Simulation summary

Calculations on [In(C5HF6O2)(H2O)4]²⁺ dissolved in water (octahedral, singlet, ligand bound by 2 carbonyl O; ligand, in any protonation state: hexafluoroacetylacetonate) with B3LYP-D4/C-PCM with no outer waters yield a shortest bond length from In to the ligand's carbonyl O of 2.159 Å, a longest bond length from In to the ligand's carbonyl O of 2.166 Å, a shortest bond length from In to water of 2.190 Å and a longest bond length from In to water of 2.209 Å.